Simulation summary

We ran rev-vdW-DF2 on the TS geometry for migration of atomic phosphorus into the PtSi(011) surface terminated by Si (b < a < c, P coverage 1.3 nm⁻², linking the lowest-energy adsorption site and the lowest-energy site no deeper than 2.37 Å) (remark: the saddle leads to a state with a displaced host atom) and found that its P height above the topmost atoms of the clean surface is -1.92 angstrom, its distance between P and the closest Si atom is 2.24 angstrom, its distance between P and the closest Pt atom is 2.28 angstrom and its QTAIM charge of P is -0.69 e.